DFT results

According to r2SCAN+rVV10, the reaction OH* + Hacac → acac* + H2O (Hacac = acetylacetone (enol)) on methylated amorphous SiO2 with 2.8 Si-CH3/nm² and 1.4 OH/nm² (model of SiOCH) (1.45 nm² cell) (remark: one patch of a glass that a learned potential made; the slab may have a lower form) has a Bader charge of the reacting Si atom at the transition state of 3.35 e and a Bader charge of the reacting H atom at the transition state of 0.64 e.
According to r2SCAN+rVV10, the etch step (*N)2(*NH)Si(OCH3) + H2O(g) → (*N)2Si(OCH3)(OH)···*NH2 (H2O adding across the Si-N back bond (to *NH)) on β-Si3N4(0001) with 6.0 NH2 and 6.0 NH per nm² (1.50 nm² cell) (remark: charges from the smooth valence density) has a Bader charge of the reacting Si atom at the transition state of 3.13 e, a Bader charge of the reacting N atom at the transition state of -1.93 e, a Bader charge of the reacting O atom at the transition state of -1.41 e and a Bader charge of the reacting H atom at the transition state of 0.58 e.